First-principles data

Formula & Space group & System & Theory & Remark & Result \\
\hline
InP (indium phosphide) & - & Be–P defect pair ($\mathrm{Be_{In}}$–$\mathrm{P_{In}}$), charge +1, Cs symmetry, local vibrational mode: the 14th highest of 14 found about its light atoms, in a phonon gap & r2SCAN & further local modes may be missing; the cell may be too small & share of the mode's kinetic energy (on the defect's P) 0.23; share of the mode's kinetic energy (on a P 2.27 Å from the defect's P, the higher in share of 2 such) 0.14; share of the mode's kinetic energy (on a P 2.29 Å from the defect's P) 0.10; share of the mode's kinetic energy (on a P 2.27 Å from the defect's P, the lower in share of 2 such) 0.08; share of the mode's kinetic energy (on a P 2.28 Å from the defect's P) 0.07; share of the mode's kinetic energy (on the defect's Be) 0.04 \\
amorphous gallium zinc oxide with an atomic Ga:Zn ratio of 1:2 & - & O atom (of a hydroxyl; neighbours Ga at 1.88 Å (which has 4 O), Zn at 1.99 Å (4 O); H at 0.989 Å; 0.99 Å from the defect) at interstitial H (charge +1; as a hydroxyl; nearest metals Ga at 2.4 Å, Zn at 2.4 Å, Zn at 2.4 Å, Zn at 2.7 Å and Zn at 2.9 Å), broadening width 1 eV, energies corrected to reproduce the experimental peak in ZnO & r2SCAN with a full core hole & such values missed their lab check; a learned potential made the glass; includes a lasting rearrangement of the glass & onset of the O K-edge absorption (where the cross-section reaches 0.25 Mb) 533.94 eV; centroid of the O K-edge absorption (over 528 to 548 eV) 539.69 eV; peak energy of the O K-edge absorption (the only peak) 538.6 eV \\
SiH$_3$SiHSiH$_3$ adsorbed on the Si-terminated Mo$_3$Si(110) surface precovered with 8.9 Si atoms/nm² & - & 1.35 nm² surface supercell & r2SCAN+rVV10//rev-vdW-DF2 & the same calculation in rev-vdW-DF2 missed its lab check on clean surfaces & formation energy (against SiH4(g) and H2(g)) -1.09 eV \\
Mg_3/ZrN(100) (clean surface) & - & energetically best arrangement flat on the substrate & r2SCAN+rVV10 & the program warned about an electronic state & shortest Mg-Mg distance within the cluster 3.14 Å; shortest distance to a surface N atom 2.19 Å; net Hirshfeld spin moment on the cluster 0.0 μB; adhesion energy against the free cluster frozen in this shape (positive if bound) 4.51 eV \\
rutile GeO2 & P42/mnm & As on Ge's site next to interstitial H, charge +1, spin 1/2, about C1 symmetry, nucleus: O with 2 Ge at 1.87 to 1.90 Å and 1 As at 1.97 Å, 1.97 Å from the atom with the most spin & r2SCAN on HSE06 geometries & this charge is never the stable one; in a test radical the isotropic part was over 25% off the all-electron value & isotropic ¹⁷O hyperfine coupling a -110 MHz; axial ¹⁷O hyperfine coupling b (A∥ = a + 2b) -12.7 MHz \\
LiNbO3-type lithium tantalate & - & As interstitial ($\mathrm{As_{i}}$) & DD-RSH-CAM & a lower state may be missing; the guest may have taken a host atom's site; this method missed its lab check & highest stable charge 5 e \\
AlP (space group F-43m) doped with S to 1.5×10²¹ cm⁻³ (6.25% substitution of P) & - & neutral dopants in a periodic supercell, undoped r2SCAN lattice parameters, without SOC & LAK on r2SCAN geometries & not checked against measurements & number of free electrons per dopant 1 \\
the second transition state in the aqueous cleavage of the Mo-O bond of MoO2(OH)-OMoO2OH (a cluster model of MoO3) by HF & - & 4 further explicit waters, etchant at 1 mol/L, a path on which the metal first binds the new group; at this point: Mo-O breaks and H transfer & B3LYP-D4/C-PCM & - & Mo-O distance (bond to the leaving group) 2.616 Å; magnitude of the imaginary frequency 380 cm-1 \\
protonolysis reaction NbF$_3$I$_2$(g) + HI(g) → NbF$_2$I$_3$(g) + HF(g) & - & - & PBE0-D3(BJ)//ωB97X-D3(BJ) & the same calculation in ωB97M-V missed its lab check on transition metals' reaction enthalpies & reaction enthalpy at 298 K 19.7 kJ/mol \\
Ni$_3$Si (trinickel silicide) & Pm$\bar{3}$m, no. 221 & Fe diffusion via vacancies, substituting for Ni, as a complex with a vacant Ni site & RPBE on r2SCAN geometries & the same calculation in r2SCAN missed its lab check; an upper bound & activation energy of diffusion at a fixed vacancy concentration 0.90 eV \\
protonolysis reaction Ti(CH$_3$O)F$_3$(g) + CH$_3$OH(g) → Ti(CH$_3$O)$_2$F$_2$(g) + HF(g) & - & - & transition-state theory with Eckart tunneling on ωB97M-V//ωB97X-D3(BJ) & this method missed its lab check on rates & log10 of the reaction probability per collision (100 °C, high-pressure limit) -8.0; log10 of the reaction probability per collision (200 °C, high-pressure limit) -7.4; log10 of the reaction probability per collision (300 °C, high-pressure limit) -7.0; log10 of the reaction probability per collision (400 °C, high-pressure limit) -6.7 \\
HfO$_2$ (hafnium oxide) & Pca2$_1$, no. 29 & Al–Si defect pair ($\mathrm{Al_{Hf}}$–$\mathrm{Si_{Hf}}$), charge 0, spin 1/2, about C1 symmetry, nucleus: Al with 5 O at 1.86 to 1.95 Å, part of the defect, 1.95 Å from the atom with the most spin & PBEsol on HSE06 geometries & a lower, rearranged state exists; the electron may be partly the host's own & quadrupole coupling eQVzz/h of ²⁷Al -4.57 MHz; net spin on the atom (in its Voronoi cell) -0.007 electrons \\
H$_3$PO$_4$-assisted hydrolysis of the Si-O bond in the Si(OH)$_3$-OSi(CH$_3$)$_3$ cluster model of a silylated oxide or low-k film, in aqueous solution & - & 3 added explicit waters, c(etchant) = 1 mol/L, along the associative path & ωB97M-V/SMD//B3LYP-D4 & this method missed its lab check & Gibbs energy of the reactant complex relative to the separated reactants (25 °C) 19.2 kJ/mol; Gibbs energy of the first transition state relative to the separated reactants (Si-O forms and H transfer, 25 °C) 76.2 kJ/mol; Gibbs energy of the first intermediate relative to the separated reactants (adduct, 25 °C) 68.3 kJ/mol; Gibbs energy of the second transition state relative to the separated reactants (2 H transfers, 25 °C) 82.2 kJ/mol; Gibbs energy of the second intermediate relative to the separated reactants (adduct, 25 °C) 81.0 kJ/mol; Gibbs energy of the product complex relative to the separated reactants (25 °C) 36.1 kJ/mol \\
diamond-cubic Ge & Fd-3m & As on Ge's site next to interstitial H, at the measured lattice, charge 0, C3v symmetry, atom: the defect's H, with 1 Ge as neighbours & r2SCAN & the cell may be too small & on-site force constant (stiffest axis, with all other atoms held) 11.5 eV/Å²; on-site force constant (middle axis, with all other atoms held) 2.15 eV/Å²; on-site force constant (softest axis, with all other atoms held) 2.13 eV/Å²; harmonic zero-point energy with H less that with D 59 meV \\
bond scission of adsorbed HCOOH that gives COOH* and H* on rhodium (100) & - & - & optB88-vdW//rev-vdW-DF2 & the same calculation in rev-vdW-DF2 missed its lab check & activation barrier from the adsorbed reactant 0.32 eV; energy of the transition state relative to the gas-phase reactant -0.51 eV \\
α-cristobalite SiO$_2$(101) surface with 4.9 single silanol groups per nm² & - & adsorbed product of the step O-VO(OiPr)2* + H → O-VO(OiPr)* + iPrOH (earlier: VO(OiPr)3 binds at O-H and loses OiPr as iPrOH), adsorption density 0.61 nm⁻² & r2SCAN on r2SCAN+rVV10 geometries & the product may have lower forms & shift of the vacuum level by the adsorbate (relative to the adsorbate-free surface) 0.12 eV \\
gaseous MoO2EtCl & - & name: chloro(ethyl)dioxomolybdenum & binary-encounter-Bethe (BEB) theory on G0W0 levels//ωB97X-D3(BJ) & not checked against measurements & peak total electron-impact ionization cross section 16.4 Å²; electron energy at the peak of the ionization cross section 80 eV \\
monoclinic zirconia & P2$_1$/c, no. 14 & Se on the O site ($\mathrm{Se_{O}}$), oxygen site having 3 zirconium neighbours, mean distance 2.09 Å, excess of spin-up over spin-down worth 0 μB at charge +2 and 1 μB at charge +1, charge +2 relaxed to a metastable form & HSE06 + one-dimensional multiphonon theory & it has rearranged away from the named sites; one charge is never the lowest (negative U); from an extrapolated curve; other routes probably dominate; depends on where the coupling is taken; such values missed their lab check badly, and real capture can be far faster & direct multiphonon capture cross-section at 300 K (electron capture at charge +2) 1.2e-15 cm²; direct multiphonon capture cross-section at 150 K (electron capture at charge +2) 1.5e-15 cm²; direct multiphonon capture cross-section at 450 K (electron capture at charge +2) 1.3e-15 cm²; direct multiphonon capture coefficient at 300 K (electron capture at charge +2) 8.2e-09 cm³/s; activation energy of the capture cross-section near 300 K (electron capture at charge +2) 0.00 eV \\
H-doped Σ3 (111)[1$\bar{1}$0] coherent twin grain boundary of fcc Ir & - & interstitial segregant, 1.3 atoms/nm² of boundary & LAK + Landauer transport & the same calculation in r2SCAN missed its lab check on pure metals' clean boundaries; the solute hardly binds there; the solute's site lies off the boundary plane; may not be converged & specific resistance added to the clean boundary's 0.0049 fΩ m²; specific resistance 0.105 fΩ m²; mean electron reflection probability 16.3 %; Landauer conductance per area 1.557 ×10¹⁵ S/m² \\
Si–O bond cleavage by aqueous F⁻ in the low-k organosilicate cluster model Si(CH$_3$)$_2$(OH)-OSi(OH)$_3$ & - & 3 added explicit waters, c(etchant) = 1 mol/L, along the associative path & LC-ωPBE-D3(BJ)/SMD//B3LYP-D4 & this method missed its lab check; no saddle was found, so a constrained structure stands in for it; in ωB97M-V/SMD it lies below a neighboring minimum, so is no barrier from that side & Gibbs energy of the first transition state relative to the separated reactants (Si-F forms, 25 °C) 63.3 kJ/mol \\
vitreous As$_2$Se$_3$ & - & reaction As-Se + HF → As-F + H-Se of one molecule with one As-Se bond, arithmetic mean across 3 typical bonds & rev-vdW-DF2 on r2SCAN+rVV10 geometries & barely checked against measurements; a learned potential made the glass; probably about 0.2 eV too low, to judge by coupled cluster on molecules; at some sites a higher saddle may lie on the way & transition-state energy (relative to the free gas and the empty glass) 0.88 eV; activation barrier (from the molecule's lowest state beside the bond) 1.22 eV \\
zircon (ZrSiO$_4$) & - & Ca on the Si site ($\mathrm{Ca_{Si}}$), at the chemical-potential limit giving the lowest formation energy, Δμ(Ca) = -5.95 eV, Δμ(Si) = -7.11 eV (elemental references) & r2SCAN with HSE06 band edges & not converged with the cell's size; not checked against measurements & formation energy with Fermi level at valence band top (charge +3) 2.85 eV; formation energy with Fermi level at valence band top (charge +2) 3.70 eV; formation energy with Fermi level at valence band top (charge +1) 4.72 eV; formation energy with Fermi level at valence band top (charge -2) 10.70 eV; formation energy with Fermi level in mid gap 4.25 eV \\
a-Si$_3$N$_4$ with F and NH (rearranged) plus 3.4 adsorbed HF per nm² & - & surface unit cell of 1.16 nm² & r2SCAN+rVV10 & a rebuilt layer, which a real surface needn't reach; from a provisional projection; one patch of a glass that a learned potential made & mean ICOHP of the intact back bonds to N before the modification (lifted surface Si bonded to 1 F of the added atoms) -8.24 eV; mean ICOHP of the intact back bonds to N after the modification (lifted surface Si bonded to 1 F of the added atoms) -8.49 eV \\
aqueous scission of the germanium–silicon bond in GeH$_3$-SiH$_3$ (a molecular model for SiGe) by HF in the presence of H$_3$O⁺ & - & with 3 extra waters treated explicitly, 1 mol L⁻¹ preassembled etchant, direct pathway involving no adduct & LC-ωPBE-D3(BJ)/SMD//B3LYP-D4 & this method missed its lab check; the change with temperature is unreliable; ωB97M-V's barriers for Ge and SiGe are far above those from measured etch rates & log10 of the Eyring rate per bond in s⁻¹ (80 °C, 1 mol/L of preassociated etchant) -17.9 \\